{"compound": "amorphous In-Zn oxide (In:Zn = 1:1)", "system": "Zn atom (neighbours O at 1.95, 1.98 and 2.02 Å; H at 1.62 Å; nearest metal Zn at 2.78 Å; 1.62 Å from the defect) at an O vacancy holding one H (charge -1; as H on metal; the missing O was bonded to 1 In and 2 Zn; nearest metals Zn at 1.7 Å, Zn at 1.9 Å, In at 2.1 Å, Zn at 3.3 Å and Zn at 3.5 Å)", "method": "r2SCAN", "remark": "not checked against measurements; a learned potential made the glass; it may ionize in a larger cell; metals trap two of the electrons, and in HSE06 such forms are almost never as stable as charge +1; without the cell's charged background, about 0.2 eV higher per unit of positive charge; with the core hole its sign may differ", "ΔE_B(Zn 1s, initial state) with respect to the pristine-film Zn average [eV]": 0.77, "initial-state Zn 1s core-level binding energy shift relative to the same atom in the defect-free structure [eV]": 0.83}
{"compound": "amorphous In-Zn oxide (In:Zn = 2:1)", "system": "Zn atom (bonded to 4 O; 3.65 Å from the defect) at an O vacancy (charge 0; the missing O was bonded to 3 In; nearest metals In at 1.3 Å, In at 1.7 Å, In at 3.4 Å, Zn at 3.5 Å and In at 3.5 Å)", "method": "r2SCAN", "remark": "not checked against measurements; a learned potential made the glass; the structure isn't a minimum in HSE06; it may ionize in a larger cell; includes a lasting rearrangement of the glass; with the core hole its sign may differ", "ΔE_B(Zn 1s, initial state) with respect to the pristine-film Zn average [eV]": 0.07, "initial-state Zn 1s core-level binding energy shift relative to the same atom in the defect-free structure [eV]": -0.24}
{"compound": "amorphous oxide with a metal composition of In:Ga:Zn = 3:1:2", "system": "Zn atom (bonded to 4 O; 3.25 Å from the defect) at an O vacancy holding one H (charge -1; as H on metal; the missing O was bonded to 3 In and 1 Ga; nearest metals In at 2.0 Å, Ga at 2.1 Å, In at 2.2 Å, In at 2.2 Å and Zn at 3.3 Å)", "method": "r2SCAN", "remark": "not checked against measurements; a learned potential made the glass; it may ionize in a larger cell; metals trap two of the electrons, and in HSE06 such forms are almost never as stable as charge +1; without the cell's charged background, about 0.2 eV higher per unit of positive charge; with the core hole its sign may differ", "ΔE_B(Zn 1s, initial state) with respect to the pristine-film Zn average [eV]": -0.27, "initial-state Zn 1s core-level binding energy shift relative to the same atom in the defect-free structure [eV]": -0.20}
{"compound": "amorphous oxide with a metal composition of In:Ga:Zn = 1:1:4", "system": "Zn atom (bonded to 3 O; to 4 O without the defect; 1.74 Å from the defect) at an O vacancy (charge 0; the missing O was bonded to 1 In, 1 Ga and 2 Zn; nearest metals Ga at 1.6 Å, Zn at 1.7 Å, In at 2.1 Å, Zn at 2.6 Å and Ga at 3.3 Å)", "method": "r2SCAN", "remark": "not checked against measurements; a learned potential made the glass; with the core hole its sign may differ", "ΔE_B(Zn 1s, initial state) with respect to the pristine-film Zn average [eV]": 0.69, "initial-state Zn 1s core-level binding energy shift relative to the same atom in the defect-free structure [eV]": 0.65}
{"compound": "amorphous oxide with a metal composition of In:Ga:Zn = 1:3:6", "system": "Zn atom (with a share of the trapped electrons; neighbours O at 1.99, 2.05 and 2.11 Å; nearest metal Ga at 2.41 Å; 4.47 Å from the defect) at an O vacancy holding one H (charge -1; as H on metal; the missing O was bonded to 1 Ga and 3 Zn; nearest metals Ga at 1.8 Å, Zn at 2.0 Å, Zn at 2.0 Å, Zn at 2.6 Å and In at 3.3 Å)", "method": "r2SCAN", "remark": "not checked against measurements; a learned potential made the glass; it may ionize in a larger cell; metals trap two of the electrons, and in HSE06 such forms are almost never as stable as charge +1; without the cell's charged background, about 0.2 eV higher per unit of positive charge; with the core hole its sign may differ", "ΔE_B(Zn 1s, initial state) with respect to the pristine-film Zn average [eV]": 0.39, "initial-state Zn 1s core-level binding energy shift relative to the same atom in the defect-free structure [eV]": 0.49}
{"compound": "a-In-Zn-O (cation ratio In:Zn = 1:5)", "system": "Zn atom (bonded to 4 O; 3.96 Å from the defect) at an O vacancy (charge +2; the missing O was bonded to 1 In and 3 Zn; nearest metals Zn at 2.0 Å, Zn at 2.2 Å, Zn at 2.5 Å, In at 2.6 Å and In at 3.3 Å)", "method": "r2SCAN", "remark": "not checked against measurements; a learned potential made the glass; without the cell's charged background, about 0.2 eV higher per unit of positive charge; with the core hole its sign may differ", "ΔE_B(Zn 1s, initial state) with respect to the pristine-film Zn average [eV]": 0.32, "initial-state Zn 1s core-level binding energy shift relative to the same atom in the defect-free structure [eV]": 0.36}
{"compound": "InGaZnO4 in the amorphous phase", "system": "Zn atom (with a share of the trapped electrons; neighbours O at 1.98 and 2.19 Å; H at 1.70 Å; nearest metal Ga at 2.51 Å; 1.42 Å from the defect) at an O vacancy with one H 2.1 Å away (charge -1; as H on metal; the missing O was bonded to 1 Ga and 2 Zn; the metals nearest to the vacant site are Zn at 1.4 Å, Ga at 1.6 Å, Zn at 2.8 Å, Zn at 3.4 Å and Zn at 3.6 Å)", "method": "r2SCAN", "remark": "not checked against measurements; a learned potential made the glass; metals trap two of the electrons, and in HSE06 such forms are almost never as stable as charge +1; without the cell's charged background, about 0.2 eV higher per unit of positive charge; with the core hole its sign may differ", "ΔE_B(Zn 1s, initial state) with respect to the pristine-film Zn average [eV]": 0.67, "initial-state Zn 1s core-level binding energy shift relative to the same atom in the defect-free structure [eV]": 0.56}
{"compound": "amorphous oxide with a metal composition of In:Ga:Zn = 1:1:2", "system": "Zn atom (neighbours O at 1.94, 1.99 and 2.03 Å; H at 1.67 Å; nearest metal Zn at 2.69 Å; 1.67 Å from the defect) at an O vacancy with one H 2.1 Å away (charge -1; as H on metal; the missing O was bonded to 1 Ga and 3 Zn; the metals nearest to the vacant site are Ga at 1.5 Å, Zn at 1.7 Å, Zn at 1.8 Å, Zn at 2.0 Å and Zn at 3.3 Å)", "method": "r2SCAN", "remark": "not checked against measurements; a learned potential made the glass; it may ionize in a larger cell; metals trap two of the electrons, and in HSE06 such forms are almost never as stable as charge +1; without the cell's charged background, about 0.2 eV higher per unit of positive charge; with the core hole its sign may differ", "ΔE_B(Zn 1s, initial state) with respect to the pristine-film Zn average [eV]": 0.30, "initial-state Zn 1s core-level binding energy shift relative to the same atom in the defect-free structure [eV]": 0.45}
{"compound": "a-Ga-Zn-O (cation ratio Ga:Zn = 1:5)", "system": "Zn atom (bonded to 4 O; 3.92 Å from the defect) at interstitial H (charge +1; as a hydroxyl; nearest metals Zn at 2.3 Å, Zn at 2.3 Å, Zn at 2.5 Å, Zn at 2.6 Å and Zn at 2.6 Å)", "method": "r2SCAN", "remark": "not checked against measurements; a learned potential made the glass; without the cell's charged background, about 0.2 eV higher per unit of positive charge; with the core hole its sign may differ", "ΔE_B(Zn 1s, initial state) with respect to the pristine-film Zn average [eV]": 0.19, "initial-state Zn 1s core-level binding energy shift relative to the same atom in the defect-free structure [eV]": 0.15}
{"compound": "a-Ga-Zn-O (cation ratio Ga:Zn = 1:1)", "system": "Zn atom (bonded to 4 O; 2.64 Å from the defect) at interstitial H (charge +1; as a hydroxyl; nearest metals Zn at 2.3 Å, Ga at 2.6 Å, Ga at 2.6 Å, Zn at 2.6 Å and Zn at 2.7 Å)", "method": "r2SCAN", "remark": "not checked against measurements; a learned potential made the glass; without the cell's charged background, about 0.2 eV higher per unit of positive charge; with the core hole its sign may differ", "ΔE_B(Zn 1s, initial state) with respect to the pristine-film Zn average [eV]": 0.15, "initial-state Zn 1s core-level binding energy shift relative to the same atom in the defect-free structure [eV]": 0.16}
{"compound": "a-In-Zn-O (cation ratio In:Zn = 1:3)", "system": "Zn atom (neighbours O at 1.89, 1.95, 1.97 and 2.00 Å; nearest metal Zn at 2.77 Å), sample 5, generated by quenching, no defect introduced", "method": "r2SCAN", "remark": "not checked against measurements; a learned potential made the glass", "ΔE_B(Zn 1s, initial state) with respect to the pristine-film Zn average [eV]": 0.01}
{"compound": "amorphous In-Zn oxide (In:Zn = 5:1)", "system": "Zn atom (bonded to 5 O; 3.18 Å from the defect) at an O vacancy (charge +2; the missing O was bonded to 2 In and 1 Zn; nearest metals Zn at 2.3 Å, In at 2.5 Å, In at 2.9 Å, Zn at 3.2 Å and In at 3.2 Å)", "method": "r2SCAN", "remark": "not checked against measurements; a learned potential made the glass; without the cell's charged background, about 0.2 eV higher per unit of positive charge; with the core hole its sign may differ", "ΔE_B(Zn 1s, initial state) with respect to the pristine-film Zn average [eV]": -0.07, "initial-state Zn 1s core-level binding energy shift relative to the same atom in the defect-free structure [eV]": 0.12}
{"compound": "amorphous oxide with a metal composition of In:Ga:Zn = 5:1:3", "system": "Zn atom (bonded to 5 O; to 4 O without the defect; 3.78 Å from the defect) at an O vacancy holding two H (charge 0; as two H on metals; the missing O was bonded to 2 In and 2 Zn; nearest metals In at 2.1 Å, Zn at 2.3 Å, In at 2.4 Å, Zn at 2.6 Å and Zn at 3.7 Å)", "method": "r2SCAN", "remark": "not checked against measurements; a learned potential made the glass; with the core hole its sign may differ", "ΔE_B(Zn 1s, initial state) with respect to the pristine-film Zn average [eV]": -0.15, "initial-state Zn 1s core-level binding energy shift relative to the same atom in the defect-free structure [eV]": -0.18}
{"compound": "amorphous oxide with a metal composition of In:Ga:Zn = 1:2:1", "system": "Zn atom (bonded to 4 O; 3.46 Å from the defect) at an O vacancy (charge +2; the missing O was bonded to 1 In, 2 Ga and 1 Zn; nearest metals In at 2.2 Å, Ga at 2.3 Å, Ga at 2.3 Å, Zn at 2.4 Å and Ga at 3.2 Å)", "method": "r2SCAN", "remark": "not checked against measurements; a learned potential made the glass; includes a lasting rearrangement of the glass; without the cell's charged background, about 0.2 eV higher per unit of positive charge; with the core hole its sign may differ", "ΔE_B(Zn 1s, initial state) with respect to the pristine-film Zn average [eV]": 0.45, "initial-state Zn 1s core-level binding energy shift relative to the same atom in the defect-free structure [eV]": 0.02}
{"compound": "a-Ga-Zn-O (cation ratio Ga:Zn = 1:2)", "system": "Zn atom (bonded to 4 O; 3.64 Å from the defect) at an O vacancy (charge 0; the missing O was bonded to 1 Ga and 2 Zn; nearest metals Zn at 1.3 Å, Ga at 1.6 Å, Zn at 2.2 Å, Zn at 3.4 Å and Ga at 3.4 Å)", "method": "r2SCAN", "remark": "not checked against measurements; a learned potential made the glass; with the core hole its sign may differ", "ΔE_B(Zn 1s, initial state) with respect to the pristine-film Zn average [eV]": -0.58, "initial-state Zn 1s core-level binding energy shift relative to the same atom in the defect-free structure [eV]": -0.32}
{"compound": "a-Ga-Zn-O (cation ratio Ga:Zn = 2:1)", "system": "Zn atom (bonded to 3 O; to 4 O without the defect; 2.72 Å from the defect) at an O vacancy (charge +2; the missing O was bonded to 3 Ga and 1 Zn; nearest metals Ga at 2.4 Å, Ga at 2.4 Å, Ga at 2.5 Å, Zn at 2.7 Å and Zn at 3.0 Å)", "method": "r2SCAN", "remark": "not checked against measurements; a learned potential made the glass; includes a lasting rearrangement of the glass; without the cell's charged background, about 0.2 eV higher per unit of positive charge; with the core hole its sign may differ", "ΔE_B(Zn 1s, initial state) with respect to the pristine-film Zn average [eV]": 0.70, "initial-state Zn 1s core-level binding energy shift relative to the same atom in the defect-free structure [eV]": 0.65}
{"compound": "amorphous oxide with a metal composition of In:Ga:Zn = 2:1:3", "system": "Zn atom (bonded to 3 O; to 4 O without the defect; 1.94 Å from the defect) at an O vacancy (charge 0; the missing O was bonded to 1 In and 3 Zn; nearest metals In at 1.4 Å, Zn at 1.9 Å, Zn at 2.0 Å, Zn at 2.2 Å and Zn at 3.2 Å)", "method": "r2SCAN", "remark": "not checked against measurements; a learned potential made the glass; with the core hole its sign may differ", "ΔE_B(Zn 1s, initial state) with respect to the pristine-film Zn average [eV]": 0.37, "initial-state Zn 1s core-level binding energy shift relative to the same atom in the defect-free structure [eV]": 0.79}
{"compound": "a-In-Zn-O (cation ratio In:Zn = 1:2)", "system": "Zn atom (bonded to 4 O; 3.60 Å from the defect) at an O vacancy with two H 4.1 and 4.2 Å away (charge 0; as two H on metals; the missing O was bonded to 4 In; the metals nearest to the vacant site are In at 2.3 Å, In at 2.6 Å, In at 2.6 Å, In at 2.8 Å and Zn at 3.0 Å)", "method": "r2SCAN", "remark": "not checked against measurements; a learned potential made the glass; with the core hole its sign may differ", "ΔE_B(Zn 1s, initial state) with respect to the pristine-film Zn average [eV]": 0.28, "initial-state Zn 1s core-level binding energy shift relative to the same atom in the defect-free structure [eV]": 0.01}
{"compound": "amorphous Ga-Zn oxide (Ga:Zn = 5:1)", "system": "Zn atom (bonded to 3 O; 2.86 Å from the defect) at interstitial H (charge -1; as H on metal; nearest metals Ga at 1.6 Å, Ga at 2.6 Å, Ga at 2.7 Å, Ga at 2.8 Å and Zn at 2.9 Å)", "method": "r2SCAN", "remark": "not checked against measurements; a learned potential made the glass; usually not the lowest form at this charge; without the cell's charged background, about 0.2 eV higher per unit of positive charge; with the core hole its sign may differ", "ΔE_B(Zn 1s, initial state) with respect to the pristine-film Zn average [eV]": 0.70, "initial-state Zn 1s core-level binding energy shift relative to the same atom in the defect-free structure [eV]": 0.23}